DFT results

[r²SCAN+U, with HSE06's ε∞] CuV2O6 [P-1]: highest Γ-point phonon frequency including LO–TO splitting = 1017 1/cm, static birefringence = 1.285
[r²SCAN, with HSE06's ε∞] Gd3GaS6 [Cmc21]: highest Γ-point phonon frequency including LO–TO splitting = 378 1/cm